HSE06 gives a manganese atom occupying a boron lattice site (Mn_B) in cubic boron arsenide (minimum-energy configuration at every charge state) (remark: not checked against measurements) a relaxation volume (charge +1, Fermi level at the valence band top) of 16.5 Å³, a relaxation volume (charge +1, Fermi level at the conduction band bottom) of 15.5 Å³, a slope of the formation energy with tensile biaxial strain in the (001) plane (charge +1, Fermi level at the valence band top, minimum over orientations) of -274 meV/%, a slope of the formation energy with tensile biaxial strain in the (001) plane (charge +1, Fermi level at the valence band top, maximum over orientations) of -206 meV/%, a slope of the formation energy with tensile strain under uniaxial stress along [110] (charge +1, Fermi level at the valence band top, minimum over orientations) of -188 meV/% and a slope of the formation energy with tensile strain under uniaxial stress along [110] (charge +1, Fermi level at the valence band top, maximum over orientations) of -81 meV/%. PBEsol gives the band of the Co-C stretch of C bonded to Co, O and three Rh (mixed with the skeletal bend at Rh bonded to C, O and 9 Rh; the lower in wavenumber of 2 such; one mode per cell) at the reacting site after the step CoCp(CO)2 → Co(C5H5)(CO)* + CO* on bare Rh(111) (1.0 nm² cell) (remark: the product may have lower forms) a mean length of the stretching bonds of 1.824 Å. r2SCAN molecular dynamics predicts that the recoil ejection of HfCl from the surface of aminated monoclinic HfO2(001), with 3.8 bridging NH2 and 3.8 bridging OH per nm², then modified (added HCl: 1.9 per nm²) (E_kick = 25.11 eV away from the surface along its normal, on HfCl as a whole incl. bridging ligands, single run, 6 Hf-O and 1 Cl-Hf anchoring bonds, Hf 3.18 Å below the topmost atom, 1.06 nm² cell, 0 K, fragment tracked as kicked atoms with attached ligands, dissociated ones removed) (remark: may be off, as the trajectory didn't conserve energy well) has a kinetic energy of the departing fragment along the normal (at 369.41 fs) of 1.05 eV, a kinetic energy of the departing fragment along the normal (at 423.79 fs) of 1.24 eV and a kinetic energy of the departing fragment along the normal (at 479.97 fs) of 0.80 eV. r2SCAN predicts that substitutional Mn on an Si site at the coincidence interface between tetragonal MoSi2(110) and O-terminated α-quartz SiO2(0001) (minimum-energy site, areal solute density 1/1.59 nm⁻², commensurate 9:7 surface cells, θ = 19°, ε(SiO2) = 4.4%, 4%) (remark: an idealized interface, with no sites tried inside the SiO2; the partner has distorted) has a shortest Mn-O distance from the solute of 2.40 Å, a shortest Mn-Si distance from the solute of 2.52 Å, a shortest Mn-Mo distance from the solute of 2.69 Å, a Bader charge of the Mn solute of 0.67 e, a Hirshfeld magnetic moment of the Mn solute of 3.55 μB and a Voronoi volume of the Mn solute of 15.0 Å³. DD-PBE0 gives interstitial H in amorphous Sn-Zn oxide (Sn:Zn = 1:2) (154-atom sample no. 6, Fermi level at the conduction band minimum, against ½H2) (remark: a learned potential made the glass; the activation energy is too high, to judge by measurements on In-Ga-Zn oxides) a lowest formation energy plus long-range migration barrier (charge +1) of 0.73 eV. HSE06 on r2SCAN geometries predicts that Co_Si at a Lomer edge dislocation in silicon (Fd-3m) (Burgers vector 1/2⟨110⟩, line along ⟨110⟩, glide plane (001), core structure: 5/7 ring, one defect per 15.4 Å of line) (remark: not checked against measurements; the crystal between the cell's cores is strongly sheared) has a most stable charge state (at the core, Fermi level at mid-gap) of 0.00 e, a most stable charge state (in the bulk, Fermi level at mid-gap) of -1 e, a transition level above the bulk valence band (0/-1, at the core) of 0.59 eV, a transition level above the bulk valence band (+1/0, in the bulk) of 0.19 eV, a transition level above the bulk valence band (0/-1, in the bulk) of 0.50 eV and a transition level above the bulk valence band (-1/-2, in the bulk) of 0.93 eV. rev-vdW-DF2 gives the band of the scissor of CH2 bonded to C and N (mixed with the antisymmetric deformation of CH3 bonded to C; antisymmetric deformation of CH3 bonded to N; the lower in wavenumber of 2 such; one mode per cell) at the reacting site before the step O-H* + (O)2Hf(NEtMe)2* → (O)3Hf(NEtMe)* + HNEtMe (earlier: Hf(NEtMe)4 binds at O-H and loses NEtMe as HNEtMe, then the grafted group loses NEtMe as HNEtMe to another O-H) on OH-terminated amorphous SiO2 (4.1 OH nm⁻²) (1.5 nm² per periodic cell) (remark: such values missed their lab check in r2SCAN+rVV10; one small patch, and a learned potential made the glass) a harmonic wavenumber of 1422 cm-1. RPBE//rev-vdW-DF2 gives Al(CH3)2Cl* → Al(CH3)2* + Cl* on Al3Ti(110), Al-terminated, 8.6 CH3 nm⁻² precoverage (slab cell with a surface area of 1.4 nm²) (remark: the layer has a lower arrangement that the search missed; the saddle has no imaginary mode on a rigid slab; the surface itself rearranges; the layer rearranges into a lower form than its reference; the layer is metastable; a reactant or product has no intact minimum) an energy of the transition state relative to the gas-phase reactant of 4.87 eV. PBEsol predicts that the Σ3 (112)[1-10] symmetric tilt CSL boundary in CsCl-type IrAl with Ir substituted by Ni (A = 0.88 nm² per solute) (remark: not checked against measurements) has a Rice-Wang change in the work of separation per solute atom (negative if embrittling) (solute at its most stable site on either fracture surface) of -0.30 eV. a mean-field microkinetic model on optB88-vdW//rev-vdW-DF2 (worse than guessing on published processes) predicts that thermal ALD of tungsten films on W(110) from W(C6H6)2, with O2 as the second reactant (doses: 10 Pa for 2 s then 100 Pa for 10 s, with 5 s purges) (remark: this model missed its lab check; the growth of metal is probably false, as such processes give oxides; the model has no sink for the precursor's carbon, so any that stays limits growth; no sign that the precursor is stable; saturation is unsure, as dense layers rebuild the surface) has a highest temperature of the ALD window (scanned from 50 to 400 °C) of 400 °C. HSE06 (partly with r2SCAN force constants) + T-matrix and Boltzmann transport predicts that a strontium atom occupying a gallium lattice site (Sr_Ga) in beta-gallium oxide (q = -1 defects on Ga(oct) sites at 1E20/cm³, excl. free-carrier scattering, directional avg.) (remark: the same calculation in r2SCAN missed its lab check on dopants that give free carriers; the defect's scattering is probably a little low) has a lattice thermal conductivity at 300 K (free paths limited by boundaries to 20 nm) of 4.86 W/(m K), a lattice thermal conductivity at 300 K (free paths limited by boundaries to 100 nm) of 7.21 W/(m K) and a lattice thermal conductivity at 300 K (free paths limited by boundaries to 1000 nm) of 10.4 W/(m K). RPBE gives atomic nitrogen adsorbed on the clean (111) facet of Au (θ = 0.86 nm⁻²) (remark: the real surface's reconstruction is left out) a shortest bond from adsorbate N to surface Au of 2.06 Å. r2SCAN+rVV10//rev-vdW-DF2 gives CH2CH(ads) → C2H2(ads) + H(ads) on Al/Cu-terminated η2-CuAl(001) in the b < c < a axis setting (remark: not checked against measurements) a reaction energy (each species adsorbed separately) of 0.21 eV. HISS predicts that the gallium–vacancy complex (Ga_Al–v_O) in α-alumina (R-3c) (total magnetic moment 1 μB for q = +1 and 0 μB for q = 0) (remark: one charge is never the lowest (negative U); such values missed their lab check) has a relaxation energy (charge +1, from the geometry of charge 0) of 1.95 eV, a Huang Rhys factor (charge +1, from the geometry of charge 0) of 55, an effective phonon energy (charge +1, along the +1/0 configuration coordinate) of 30 meV, a relaxation energy (charge 0, from the geometry of charge +1) of 1.97 eV, a Huang Rhys factor (charge 0, from the geometry of charge +1) of 57 and an effective phonon energy (charge 0, along the +1/0 configuration coordinate) of 29 meV. PBE0-D3(BJ)/SMD//B3LYP-D4 predicts that Si–N bond cleavage by H3PO4 together with H3O⁺ in the silicon nitride cluster model Si(NHSiH3)(NH2)2-NH2 in aqueous solution (with 3 extra water molecules treated explicitly, 1 mol L⁻¹ preassembled etchant, via an associative pathway) (remark: this method missed its lab check; ωB97M-V's Si-N barriers are far below those from measured etch rates) has a Gibbs energy barrier at 25 °C (largest rise from the reactants or any minimum reached first, even off the path) of 40.3 kJ/mol and a log10 of the Eyring rate per bond in s⁻¹ (25 °C, 1 mol/L of preassociated etchant) of 5.7. HSE06 ΔSCF on r2SCAN+rVV10 geometries gives a C atom (in C8H26N4Zr; bonded to 3 H and N; one of 8 alike) of reacted Zr(NMe2)4 (turned into C8H26N4Zr (with H2 from the slab, on O)) on 4H-SiC(0001) surface whose top silicon atoms each carry one chemisorbed OH (θ = 1.02 nm⁻²) (remark: not checked against measurements; an idealized termination; other products may be lower) a core-level C 1s binding-energy shift (relative to C bonded to 3 H and N in gaseous Zr(NMe2)4, a mean over 8 such atoms) of -0.51 eV. transition-state theory with Eckart tunneling on PW6B95-D3(BJ)//ωB97X-D3(BJ) predicts that the gas-phase reaction Mo(cyclo[CH2CHCHCHCHCHCH])(CO)2 + Si(NH2)(OSiH3)3 → MoH(NHSi(OSiH3)3)(cyclo[CH2CHCHCHCHCHCH])(CO)2 (second reactant: a molecular model of an amino group on oxide; surface modeled: silicon oxynitride) (remark: not checked against measurements) has a log10 of the rate constant in cm³ molecule⁻¹ s⁻¹ (100 °C, high-pressure limit) of -19.0, a log10 of the rate constant in cm³ molecule⁻¹ s⁻¹ (200 °C, high-pressure limit) of -18.7, a log10 of the rate constant in cm³ molecule⁻¹ s⁻¹ (300 °C, high-pressure limit) of -18.5 and a log10 of the rate constant in cm³ molecule⁻¹ s⁻¹ (400 °C, high-pressure limit) of -18.3. r2SCAN gives an In atom (bonded to 6 O; to 5 O without the defect; 2.88 Å from the defect) at interstitial H (charge -1; as a hydroxyl; nearest metals In at 2.6 Å, In at 2.7 Å, In at 2.7 Å, In at 2.7 Å and In at 2.9 Å) in amorphous In2O3 (remark: not checked against measurements; a learned potential made the glass; it may ionize in a larger cell; metals trap two of the electrons, and in HSE06 such forms are almost never as stable as charge +1; without the cell's charged background, about 0.2 eV higher per unit of positive charge; with the core hole its sign may differ) an initial-state In 1s binding-energy shift (relative to its element's mean in the defect-free film) of 0.06 eV and an initial-state In 1s binding-energy shift (relative to the same atom without the defect) of 0.02 eV. HISS gives O on As's site next to a vacancy of As in zinc-blende GaAs (F-43m) (net spin 1 μB at charge +1 and 0 μB at charge 0, in a metastable form at charge +1) (remark: one charge is never the lowest (negative U); one vibration describes it poorly; from an extrapolated curve; such barriers missed their lab check, and real ones can be far lower) a classical capture barrier from the configuration-coordinate curves (hole capture at charge 0) of 0.00 eV and a Marcus capture barrier (hole capture at charge 0) of 0.00 eV. optB88-vdW//rev-vdW-DF2 predicts that Ir(C2H4)2(acac) adsorbed on Ir(211) precovered with 7.7 CO per nm² (1.82 nm² cell, acac: acetylacetonate) (remark: a rough estimate, and no saddle; the path's top lies elsewhere) has an energy to press the molecule through the layer, relative to the gas of 0.17 eV. r2SCAN gives an O vacancy near the a-Al2O3/ZnO(11-20) interface (at a depth of 5.3 Å in amorphous Al2O3 from interface 1, 3-fold coordinated by Al) (remark: one site in one model; one charge is only metastable; not converged with the cell's size; the same calculation in HSE06 missed its lab check) a transition level above valence band of ZnO (+1/0) of 1.83 eV. r2SCAN+rVV10//rev-vdW-DF2 gives the reaction chd* → cyclo[CH2CHCHCHCHCH]* + H* on Mo(110) precovered with 2.7 CH2CHCH2 per nm² (1.12 nm² cell, chd: 1,3-cyclohexadiene) (remark: the same calculation in rev-vdW-DF2 missed its lab check on clean surfaces' barriers; the layer rearranges into a higher form than its reference, and a lower one may exist) an activation barrier from the adsorbed reactant of 0.13 eV and an energy of the transition state less that on the clean surface, both relative to the gas of 0.92 eV. r2SCAN+rVV10//rev-vdW-DF2 gives the reaction RhCl3* → RhCl2* + Cl* on Al/Rh-terminated RhAl(110) precovered with 3.0 CH3CH(CH2)CH3 per nm² (1.01 nm² cell) (remark: the same calculation in rev-vdW-DF2 missed its lab check on clean surfaces' barriers; the layer rearranges into a higher form than its reference, and a lower one may exist; an adsorbed state may be short-lived; it may split as it lands) an activation barrier from the adsorbed reactant of 0.17 eV. RPBE//rev-vdW-DF2 predicts that the reaction SiH2Cl2* → SiH2Cl* + Cl* on Si-terminated Mo3Si(110) precovered with 5.9 I per nm² (1.35 nm² cell) (remark: the saddle has no imaginary mode on a rigid slab; the layer rearranges into a higher form than its reference, and a lower one may exist; DFT didn't follow the whole path; it binds differently on the clean surface) has an energy of the transition state less that on the clean surface, both relative to the gas of 3.52 eV.